Sr2ZrTiN4 (space group P4mm) by r²SCAN -> volume per atom 15.7 Å3/atom
Li10Ba2Cu19 (space group P-6m2) by r²SCAN -> total magnetic moment per atom 0.00 μB per atom
PrClF₂ (space group P2₁/m) by r2SCAN+rVV10 (remark: 4f moments left out) -> total magnetic moment per atom 0.00 μB per atom
ZnNi6O8 (space group Fm-3m), (111) surface, slab: large by BEEF-vdW, on RPBE's structures -> BEEF-vdW adsorption energy of OH 0.49 eV, BEEF-vdW adsorption energy of OOH 3.21 eV, BEEF-vdW adsorption energy of OH relative to that of OOH -2.72 eV